DFT results

## Cl2 Ni1 O2 Sr2 (space group No. 139), AFM stacking of FM (001) layers
DFT-PBEsol results
density of states N(E) averaged over approximately EF ± 0.4 eV: 0.441 states/eV per atom
maximum site-projected spin moment: 0.345 Bohr magnetons
energy with respect to the ferromagnetically initialized state: 5.93 meV per Ni atom

## As2 Bi1 La4 Te1 (space group No. 2)
DFT-r2SCAN results
density of states N(E) averaged over approximately EF ± 0.4 eV: 0.315 states/eV per atom
total-energy difference E − E(ordered P2/m): 33.41 meV atom⁻¹

## C2 Cr1 Mo2 N4 Nb3 (space group No. 8)
HSE12s results
density of states N(E) averaged over approximately EF ± 0.4 eV: 0.231 states/eV per atom

## Fe1 Mn1 O14 Sb3 Y3 (space group No. 166)
DFT-r2SCAN results
density of states N(E) averaged over approximately EF ± 0.4 eV: 0.131 states/eV per atom
spin polarisation in the vicinity of the Fermi level: -95.26 %
maximum site-projected spin moment: 4.520 Bohr magnetons

## Ca3 In3 Mg1 Sr1 (space group No. 160), R3m ordered phase, 25% dissimilar pairs
DFT-r2SCAN results
density of states N(E) averaged over approximately EF ± 0.4 eV: 0.492 states/eV per atom
total energy with respect to the R3m configuration with 50% unlike-atom pairs: 5.216 meV atom⁻¹

## Al7 Co2 Mn2 (space group No. 12), (001)-plane biaxial strain: -1%
DFT-PBEsol results
remark: doubtful: this method may have relaxed the cell to another structure than the given one
density of states N(E) averaged over approximately EF ± 0.4 eV: 0.647 states/eV per atom
maximum site-projected spin moment: 0.033 Bohr magnetons

## Bi2 S7 Sr2 (space group No. 74), at 8 GPa
HLE17 results
remark: doubtful
density of states N(E) averaged over approximately EF ± 0.4 eV: 0.267 states/eV per atom

## Se6 Sn1 Te2 Zr3 (space group No. 1), at 2 GPa
r2SCAN+D3(BJ) results
density of states N(E) averaged over approximately EF ± 0.4 eV: 0.197 states/eV per atom

## Ba3 Bi2 O7 (space group No. 139), (001)-plane biaxial strain: +3%
DFT-r2SCAN results
density of states N(E) averaged over approximately EF ± 0.4 eV: 0.145 states/eV per atom
strain energy: 17.56 meV atom⁻¹
direction-averaged in-plane stress σip (positive for tension): 5.122 GPa

## Sc6CuTeSe (space group P-62c)
DFT-r2SCAN results
density of states N(E) averaged over approximately EF ± 0.4 eV: 1.000 states/eV per atom
total-energy difference E − E(ordered P-6): 5.184 meV atom⁻¹

## Ni1 Pd1 V1 (space group No. 59)
WC results
density of states N(E) averaged over approximately EF ± 0.4 eV: 0.887 states/eV per atom

## Si1 V3 (space group No. 82), fixed Nb3Si cell
DFT-PBEsol results
density of states N(E) averaged over approximately EF ± 0.4 eV: 1.235 states/eV per atom

## PdSn3 (space group Cmce), +1% biaxial strain in the (001) plane, other dimensions held
DFT-r2SCAN results
density of states N(E) averaged over approximately EF ± 0.4 eV: 0.361 states/eV per atom
strain energy: 2.266 meV atom⁻¹
direction-averaged in-plane stress σip (positive for tension): 1.572 GPa

## Mg1 Mn1 Se2 (space group No. 123)
r2SCAN+SOC results
remark: not the ground state
density of states N(E) averaged over approximately EF ± 0.4 eV: 0.059 states/eV per atom
maximum site-projected spin moment: 4.468 Bohr magnetons
largest orbital moment magnitude on any atom: 0.006 Bohr magnetons

## ZrCu2Ni2In (space group P-4m2), on the lattice of YCu2Ni2In
DFT-r2SCAN results
remark: doubtful: the average over energy may be far from the value at the Fermi level itself, and can even change the other way
density of states N(E) averaged over approximately EF ± 0.4 eV: 0.647 states/eV per atom

## CTe2 (space group Ibam), at 6 GPa
r2SCAN+D4 results
density of states N(E) averaged over approximately EF ± 0.4 eV: 0.380 states/eV per atom